AgBi2S3Br (P21/m); MS2; effective mass of electrons: 0.30 mₑ
TiNbO4 (Pca21, #29); DFT-PBE; heat of formation: -2.8 eV atom⁻¹